DFT results

## Ta4MoFe (P4/mmm)
DFT-r2SCAN results
atomic volume: 16.4 Å³ per atom

## Mg1 Pd6 Pt1 (Fm-3m)
DFT-r2SCAN results
⟨q_Bader⟩(Mg): 1.63 e
⟨q_Bader⟩(Pd): -0.23 e
⟨q_Bader⟩(Pt): -0.26 e

## Be2FeF6 (C2/c)
DFT-HSE06 results
calculated energy gap: 4.19 eV

## Ga2 Ni2 Zn1 (P4/mbm)
DFT-r2SCAN results
Ni 3d orbital occupancy per atom: 9.0
EF-referenced center of mass of the occupied Ni 3d partial DOS: -2.24 eV
Zn 3d orbital occupancy per atom: 10
EF-referenced center of mass of the occupied Zn 3d partial DOS: -7.77 eV
Ga 4s orbital occupancy per atom: 1.2
EF-referenced center of mass of the occupied Ga 4s partial DOS: -7.39 eV